formula & system & theory & remark & result \\
\hline
beta-Ga$_2$O$_3$ & S replacing O (SO), 4i Wyckoff site, 3 Ga neighbours, mean distance 1.91 Å & r²SCAN & - & QTAIM charge of the S atom with the defect in the +6 charge state 2.62 e; QTAIM charge of the S atom with the defect in the +2 charge state -0.02 e; QTAIM charge of the S atom with the defect in the 0 charge state -1.00 e \\
AsGa & Cl replacing As (ClAs), charge +2, atom: Ga with 3 As at 2.41 Å and 1 Cl at 2.77 Å, 2.8 Å from the defect & HSE06 ΔSCF on r2SCAN geometries & such values missed their lab check, which had only other elements; one k-point can split like atoms by about 0.3 eV & E$_B$(Ga 2p) − E$_B$(Ga 2p, perfect crystal) 1.06 eV \\
HCl adsorbed on a free sheet of graphene & coverage 0.77 per nm², intact & RPBE-D3//r2SCAN+rVV10 & not checked against measurements & adsorption energy (negative if bound) -0.18 eV \\
a-InGaO (In:Ga = 1:1) & O atom (bonded to 2 In and 1 Ga; 3.61 Å from the defect) at interstitial H (charge -1; as a hydroxyl; nearest metals Ga at 2.4 Å, Ga at 2.4 Å, Ga at 2.6 Å, In at 2.9 Å and In at 3.1 Å) & LAK on r2SCAN geometries & such values missed their lab check; a learned potential made the glass; it may ionize in a larger cell; metals trap two of the electrons, and in HSE06 such forms are almost never as stable as charge +1; includes a lasting rearrangement of the glass; the sign means little, as η is near 1 & ¹⁷O NMR quadrupolar coupling parameter C_Q 5.37 MHz \\
isolated Cu adatom on Mo(110) with 25% Pd in the top layer & - & r2SCAN+rVV10 & the added element's arrangement is assumed & ΔE for adatom–surface atom exchange -0.377 eV \\
methylated amorphous SiO2 (a model of SiOCH), with 2.8 Si-CH3 and 1.4 OH per nm² & reaction O-H* + Ta(NMe2)5 → O-Ta(NMe2)4* + HNMe2 (Ta(NMe2)5 = pentakis(dimethylamido)tantalum) at a full inhibitor layer of bis(dimethylamino)dimethylsilane (bound by SiMe2(NMe2)2 + H* → SiC4H12N* + C2H7N; 0.7 per nm²), 1.45 nm² cell & HSE06-D3(BJ)//r2SCAN+rVV10 & not checked against measurements; from a constrained structure, not a true saddle; one patch of a glass that a learned potential made; the slab may have a lower form & transition-state energy referenced to the reactants at infinite separation 0.34 eV; energy barrier with respect to the adsorbed state 1.18 eV; E$_{TS}$(inhibited) − E$_{TS}$(uninhibited), each at its best site 1.31 eV \\
single Ru atom adsorbed on W(110) at a biaxial strain of −3% & - & r2SCAN+rVV10 & - & nearest-neighbor W distance at the saddle point of the minimum-barrier hop 2.35 Å; height h at the TS of the most favorable hop, above the top atom of the clean surface 1.89 Å; atoms-in-molecules (AIM) charge at the saddle point of the minimum-barrier hop -0.51 e; abs(μ$_{spin}$) on the adatom (Hirshfeld, easiest-hop saddle) 0.00 Bohr magnetons \\
hydroxylated monoclinic HfO2(001), with 7.6 bridging OH per nm² & band of the O-H stretch of hydrogen-bonded OH bonded to two Hf (the lower in wavenumber of 2 such; one mode per cell) at the reacting site after the step O-H* + HfCl4 → O-HfCl3* + HCl, 1.1 nm² cell & r2SCAN+rVV10 & the product may have lower forms & d$_{avg}$ of the bonds involved in the stretching mode 1.001 Å; bond-projected interatomic force constant in Cartesian coordinates 32.4 eV/Å²; length of the H···O hydrogen bond 1.71 Å \\
aqueous [Ru(HO2)(OH)3(H2O)2] & octahedral, triplet, ligand bound by 1 O, protonated at O; ligand, in any protonation state: peroxide & ωB97M-V/SMD//B3LYP-D4 with 12 explicit outer waters & - & total intrinsic atomic orbital (IAO) charge on the outer waters 0.08 e \\
reaction RuCp2* → Ru(Cp)* + (Cp)* on Ru(0001) precovered with 10.1 O per nm² & periodic surface cell of 1.59 square nanometres & harmonic transition-state theory on rev-vdW-DF2 & this method missed its lab check on clean surfaces' barriers; DFT didn't follow the whole path; may be too fast, as any rise to the separated fragments isn't counted & log10 of the reactive sticking coefficient at 300 °C, neglecting site blocking by the layer -13.5 \\
a-InZnO (In:Zn = 1:5) & O atom (bonded to 1 In and 3 Zn; 3.77 Å from the defect) at interstitial H (charge +1; as a hydroxyl; nearest metals Zn at 2.4 Å, In at 2.8 Å, Zn at 2.8 Å, Zn at 2.8 Å and In at 2.9 Å) & HSE06 on r2SCAN geometries & such values missed their lab check; a learned potential made the glass; includes a lasting rearrangement of the glass; the sign means little, as η is near 1 & ¹⁷O NMR quadrupolar coupling parameter C_Q 2.80 MHz \\
L12 HfIr$_3$ & - & r2SCAN with spin–orbit coupling & not checked against measurements & ρ₀λ product (constant mean free path approximation) 8.99 ×10⁻¹⁶ Ω m² \\
an interstitial N2 molecule in amorphous InGaZnO4 (cooled at 3 K/ps) & at a site beside a void where it rests at charge 0 as an N2 molecule, with N bonded to no metal, and N bonded to no metal, Fermi level at the conduction band minimum, against N2 gas & HSE06 (relaxed in HSE06) & a learned potential made the glass; not checked against measurements; without dispersion; one site in one model; includes a lasting rearrangement of the glass & E^f (q = 0) 1.28 eV \\
perovskite-type SrTiO$_3$ in which yttrium replaces 3 of the strontium atoms and aluminum replaces 3 of the titanium atoms in 8 formula units & space group P1, single quasi-random configuration, relaxed stress-free cell, referred to pseudocubic axes a ≤ b ≤ c & GGA-PBEsol & not checked against measurements & unit-cell dimension a 3.807 Å; lattice parameter b 3.810 Å; unit-cell dimension c 3.825 Å; V$_f$.u. 55.48 Å³; mean bridging-anion bond angle between neighbouring octahedra 160.5 degrees; max. cell-angle deviation from 90° 0.2 degrees \\
reaction Ti(SiH$_3$)Cl$_3$(g) + e⁻ → Ti(SiH$_3$)Cl$_2$⁺(g, rearranged) + Cl⁻(g) + e⁻ & - & ωB97M-V//ωB97X-D3(BJ) & not checked against measurements; unsure, as CCSD(T) disagrees & 0 K thermochemical limit for the reaction 8.13 eV \\
polar orthorhombic O$_2$Zr & Ca replacing Zr (CaZr), chemical potentials referenced to the elemental phases & HSE06 & a hybrid suits this metal reservoir poorly; not checked against measurements & defect formation enthalpy with the Fermi energy at midgap 3.33 eV; most stable charge state with the Fermi level at midgap -2 e; formation energy in the 0 charge state with the Fermi level at the valence band maximum 6.58 eV; formation energy in the -2 charge state with the Fermi level at the valence band maximum 8.86 eV \\
bare NiSi(010), in the setting Pnma, whose b is the shortest axis & surface Ni atom (bonded to H and 4 Si, and to Ge of the adsorbate; 0.1 Å above the adsorbate-free surface's top heavy atom) beside reacted GeH4 (split into GeH3 (on Ni and Si) and H (on Si)), coverage 0.89 per nm² & RPBE ΔSCF on r2SCAN+rVV10 geometries & its lab check passed, but had no case like this; the thin slab distorts; the surface is metastable, as it has a lower form; other products may be lower & Ni 2p3/2 binding energy shift relative to the substrate peak -0.52 eV \\
rock salt Al0.83Sc0.17N with Lu on 16.7% of the cation sites & stress-free, one quasi-random Al32Sc8Lu8N48 cell & LDA & not checked against measurements & a-axis length 4.231 Å \\
intermediate in the aqueous cleavage of the B-O bond of B(OH)2-OPO(OH)2 (a cluster model of borophosphosilicate glass) by HF2⁻ & 3 further explicit waters, etchant at 1 mol/L, associative path; at this point: adduct & B3LYP-D4/C-PCM & - & B-O bond distance (bond to the leaving group) 1.489 Å; new-bond length d(B–F) 1.430 Å; ∠(new ligand–central atom–leaving group) 109 degrees \\
Ir self-diffusion in bulk Ir & - & r2SCAN+rVV10 & the same calculation in r2SCAN missed its lab check & E$_f$(V_Ir) 1.86 eV; self-interstitial formation energy in Ir 9.79 eV \\
gas-phase dissociative electron attachment e⁻ + (SiMe2OMe)2O → CH3OSi(CH3)OSi(CH3)2OCH3 + CH3⁻ & parent molecule: 1,3-dimethoxytetramethyldisiloxane & B2GP-PLYP-D3(BJ)//ωB97X-D3(BJ) & not checked against measurements & 0 K thermochemical limit for the reaction 4.02 eV \\
NO adsorption complex on fully NH-terminated TiN(111), the NH sitting in the following N layer positions & molecularly adsorbed at 1.08 per nm² & rev-vdW-DF2 & an idealized termination; a bond of the surface opens & minimum N-Ti distance between adsorbate N and surface Ti 1.93 Å \\
interstitial H at the coincidence interface of Al3Sc(111) with Si-terminated 3C-SiC(111) & one solute atom per 1.16 nm², matched at 4:13 surface cells, rotated by 13.9°, SiC strained by 4.1% and 4.1% & GGA-PBEsol & the same calculation in r2SCAN missed its lab check; an idealized interface, with no sites tried inside the SiC; the conductor would break within itself first; includes a transfer of charge that parted faces wouldn't have & effect of solute on work of separation, per solute atom, Rice-Wang (positive = cohesion-enhancing, negative = embrittling), SiC-side fracture surface carrying the solute -1.37 eV \\
reaction MnI(CO)$_4$(g) + e⁻ → MnI(CO)$_3$⁻(g) + CO⁺(g) + e⁻ & - & B2GP-PLYP-D3(BJ)//ωB97X-D3(BJ) & not checked against measurements; the double hybrid and the other functionals disagree; spin-contaminated & 0 K thermochemical limit for the reaction 13.85 eV \\